First-principles data

Q: What does DFT (r2SCAN) give for orthorhombic Sc4BiS2 [Cmcm]?
A: The magnetic moment per atom is 0.00 μ_B/atom.

Q: What does DFT (r2SCAN) give for orthorhombic WTcSiP [Pmm2]?
A: The magnetic moment per atom is 0.00 μ_B/atom.

Q: What does DFT (r2SCAN) give for cubic V6IrSi [Pm-3]?
A: The magnetic moment per atom is 0.00 μ_B/atom.

Q: What does r2SCAN+rVV10 give for orthorhombic CsNaGa2Sb8 [Pmn2_1]?
A: The magnetic moment per atom is 0.00 μ_B/atom.

Q: What does HSE06+D3 give for hexagonal GeS [P6_3mc]?
A: The magnetic moment per atom is 0.00 μ_B/atom.

Q: What does DFT (PBEsol) give for orthorhombic ScAl3N4 [Pmn2_1]?
A: The magnetic moment per atom is 0.00 μ_B/atom.

Q: What does r2SCAN+rVV10 give for cubic perovskite KMgH3?
A: The magnetic moment per atom is 0.00 μ_B/atom.

Q: What does r2SCAN0 give for tetragonal CsYHf2O6 [P-4]?
A: The magnetic moment per atom is 0.00 μ_B/atom.

Q: What does r2SCAN+rVV10 give for CuAu-I ordered InGaAs2 [P-4m2]?
A: The magnetic moment per atom is 0.00 μ_B/atom.

Task: estimate the r2SCAN+rVV10 result for monoclinic HgIn4Te3 [P2/c].
Answer: magnetic moment per atom 0.00 μ_B/atom

Task: estimate the r2SCAN0 result for K2GeO3 [Cmc21].
Answer: magnetic moment per atom 0.00 μ_B/atom

Q: What does hybrid DFT (HSE06) give for triclinic Ti3O4(TeO3)2 [P-1]?
A: The magnetic moment per atom is 0.00 μ_B/atom.

Task: estimate the DFT (r2SCAN) result for tetragonal La3Ti2Ge4N11 [P4_2bc].
Answer: magnetic moment per atom 0.00 μ_B/atom

Task: estimate the DFT (r2SCAN) result for Cs4Mg3Br4Cl6 [Cmce].
Answer: magnetic moment per atom 0.00 μ_B/atom

Task: estimate the r2SCAN+rVV10 result for triclinic AcBi2 [P-1].
Answer: magnetic moment per atom 0.00 μ_B/atom

Q: What does DFT (r2SCAN) give for Sr3Ti3O8 [Pmma] (remark: the magnetic order is undecided)?
A: The magnetic moment per atom is 0.03 μ_B/atom.

Q: What does r2SCAN+U give for trigonal PbNi2F6 [P-31m] (remark: the magnetic order is undecided)?
A: The magnetic moment per atom is 0.00 μ_B/atom.

Q: What does DFT (PBEsol) give for trigonal LiCaPO4 [P31c]?
A: The magnetic moment per atom is 0.00 μ_B/atom.

Q: What does r2SCAN0 give for hexagonal LaAsO4 [P6_222]?
A: The magnetic moment per atom is 0.00 μ_B/atom.

Q: What does DFT (r2SCAN) give for orthorhombic BaGaSi5 [Pnma]?
A: The magnetic moment per atom is 0.00 μ_B/atom.

Task: estimate the DFT (r2SCAN) result for orthorhombic Sr2OCl2 [Ibam].
Answer: magnetic moment per atom 0.00 μ_B/atom

Q: What does r2SCAN+U+rVV10 give for tetragonal CaCuO2 [P4/mmm]?
A: The magnetic moment per atom is 0.00 μ_B/atom.

Q: What does r2SCAN+rVV10 give for Ag3Ru4Te8SBr [P21]?
A: The magnetic moment per atom is 0.00 μ_B/atom.

Task: estimate the DFT (r2SCAN) result for monoclinic Sc4Zr2Si6O19N2 [C2/m].
Answer: magnetic moment per atom 0.00 μ_B/atom